DFT results

marcasite-type nickel diselenide (Pnnm)
functional: r2SCAN+SOC
mean density of states in a window of roughly ±0.2 eV centred on E_F: 0.594 states/eV per atom

V2MoO6 (P-31m), on the lattice of Nb2MoO6
functional: WC
mean density of states in a window of roughly ±0.2 eV centred on E_F: 0.397 states/eV per atom
spin polarization around the Fermi energy: 95.82 %
maximum spin magnetic moment on a single atom: 1.458 μB

NbTiMoSe6 (P3m1)
functional: rVV10
mean density of states in a window of roughly ±0.2 eV centred on E_F: 0.505 states/eV per atom
spin polarization around the Fermi energy: -6.43 %

CdO (Fm-3m), -3% uniaxial strain along [001]
functional: WC+SOC
mean density of states in a window of roughly ±0.2 eV centred on E_F: 0.163 states/eV per atom
mean carrier speed at the Fermi energy: 2.358 10⁵ m/s

PbSe (Pm-3m), at 6 GPa
functional: HSE
mean density of states in a window of roughly ±0.2 eV centred on E_F: 0.266 states/eV per atom
mean carrier speed at the Fermi energy: 6.708 10⁵ m/s

RhAl2 (Fm-3m)
functional: HSE
mean density of states in a window of roughly ±0.2 eV centred on E_F: 0.393 states/eV per atom
mean carrier speed at the Fermi energy: 9.926 10⁵ m/s

Mn3Pt (P63/mmc)
functional: HSE
mean density of states in a window of roughly ±0.2 eV centred on E_F: 0.355 states/eV per atom

Ta3Zr2Fe2 (C2/m), biaxial ε_∥ = +2.4%, (001) plane
functional: SCAN+rVV10
mean density of states in a window of roughly ±0.2 eV centred on E_F: 0.954 states/eV per atom

AuCu7 (Fm-3m)
functional: WC
mean density of states in a window of roughly ±0.2 eV centred on E_F: 0.295 states/eV per atom
Voigt–Reuss–Hill shear modulus: 54.75 GPa
E_VRH: 148.2 GPa
elastic tensor component C11: 201.3 GPa
elastic tensor component C12: 152.0 GPa
elastic tensor component C44: 92.63 GPa

Ta3TiC4 (Pm-3m)
functional: MS2
mean density of states in a window of roughly ±0.2 eV centred on E_F: 0.287 states/eV per atom

hydrogen chloride (Pm-3m), under 1.5 GPa pressure
functional: DFT-LDA
mean density of states in a window of roughly ±0.2 eV centred on E_F: 0.770 states/eV per atom
mean carrier speed at the Fermi energy: 4.843 10⁵ m/s
enthalpy difference with respect to the Pnma structure: 1536 meV atom⁻¹

Ag2Sn5 (C2/m)
functional: AM05
mean density of states in a window of roughly ±0.2 eV centred on E_F: 0.443 states/eV per atom

Sn5Pb2Si3 (Imm2), on the lattice of Sn5Ge2Si3
functional: vdW-DF2
mean density of states in a window of roughly ±0.2 eV centred on E_F: 0.187 states/eV per atom

La4CoBi2 (I4/mmm)
functional: DFT-LDA
mean density of states in a window of roughly ±0.2 eV centred on E_F: 0.887 states/eV per atom

PdAu2Al4 (R-3m)
functional: vdW-DF-C09
mean density of states in a window of roughly ±0.2 eV centred on E_F: 0.345 states/eV per atom

Rh6Pt (C2/m)
functional: optB88-vdW
mean density of states in a window of roughly ±0.2 eV centred on E_F: 1.430 states/eV per atom

V2CrMn (Fm-3m)
functional: SOGGA11
mean density of states in a window of roughly ±0.2 eV centred on E_F: 0.689 states/eV per atom
mean carrier speed at the Fermi energy: 3.994 10⁵ m/s
Voigt–Reuss–Hill shear modulus: 89.15 GPa
E_VRH: 232.6 GPa
elastic tensor component C11: 378.9 GPa
elastic tensor component C12: 108.5 GPa

SrIr4P3 (P4/mmm)
functional: HSE
mean density of states in a window of roughly ±0.2 eV centred on E_F: 0.247 states/eV per atom

TiCo (Pm-3m), -3.6% uniaxial strain along [111]
functional: r²SCAN
mean density of states in a window of roughly ±0.2 eV centred on E_F: 0.597 states/eV per atom
mean carrier speed at the Fermi energy: 4.338 10⁵ m/s
spin polarization around the Fermi energy: 68.74 %

Hf4C3O (Cmmm)
functional: GGA-PBEsol
mean density of states in a window of roughly ±0.2 eV centred on E_F: 0.220 states/eV per atom
Voigt–Reuss–Hill shear modulus: 180.6 GPa
E_VRH: 436.8 GPa
Hill-averaged Poisson ratio: 0.209
longitudinal wave speed c_L in a polycrystal: 6.093 km s⁻¹
polycrystalline transverse sound velocity: 3.696 km s⁻¹

Sc3Ni2Ag (P4/mmm), biaxial ε_∥ = +2.4%, (100) plane
functional: LAK
mean density of states in a window of roughly ±0.2 eV centred on E_F: 0.671 states/eV per atom

KPrS2 (R-3m), biaxial ε_∥ = +0.8%, (0001) plane
functional: r2SCAN+SOC
mean density of states in a window of roughly ±0.2 eV centred on E_F: 0.979 states/eV per atom
maximum spin magnetic moment on a single atom: 1.903 μB
magnitude of the largest atomic orbital magnetic moment: 0.531 μB

Pt5NiSnSi2 (I-4m2), keeping the Pt5NiGeSi2 lattice
functional: vdW-DF2
mean density of states in a window of roughly ±0.2 eV centred on E_F: 0.326 states/eV per atom

La2Pt3ZnSn4 (P-4m2), +3% (001) biaxial strain, out-of-plane dimension fixed
functional: OFR2
mean density of states in a window of roughly ±0.2 eV centred on E_F: 0.453 states/eV per atom

MoRu8 (I4/mmm)
functional: HSE03
mean density of states in a window of roughly ±0.2 eV centred on E_F: 0.900 states/eV per atom

Hf7Mo (I4/mmm)
functional: r²SCAN
mean density of states in a window of roughly ±0.2 eV centred on E_F: 1.451 states/eV per atom

Ni4Ag3 (I4/mmm)
functional: PBEsol+SOC
mean density of states in a window of roughly ±0.2 eV centred on E_F: 1.201 states/eV per atom
maximum spin magnetic moment on a single atom: 0.528 μB
magnitude of the largest atomic orbital magnetic moment: 0.059 μB

SrScAg2Ga2 (P-3m1)
functional: optB88-vdW
mean density of states in a window of roughly ±0.2 eV centred on E_F: 0.537 states/eV per atom

WFeCo4Al2 (R-3m)
functional: r²SCAN
remark: doubtful: two programs disagree under PBEsol
mean density of states in a window of roughly ±0.2 eV centred on E_F: 0.307 states/eV per atom

Cu2GaMnSe4 (I-42m)
functional: AM05
mean density of states in a window of roughly ±0.2 eV centred on E_F: 0.326 states/eV per atom
spin polarization around the Fermi energy: 97.77 %
maximum spin magnetic moment on a single atom: 3.832 μB

IrGe (Pnma), under +3.6% shear between [100] and [001]
functional: vdW-DF2
mean density of states in a window of roughly ±0.2 eV centred on E_F: 0.493 states/eV per atom
strain-induced change in total energy: 3.855 meV atom⁻¹
shear stress: 1.958 GPa

UNiSb2 (P4/nmm)
functional: r²SCAN
remark: not the ground state
mean density of states in a window of roughly ±0.2 eV centred on E_F: 0.713 states/eV per atom
spin polarization around the Fermi energy: 35.46 %
maximum spin magnetic moment on a single atom: 2.336 μB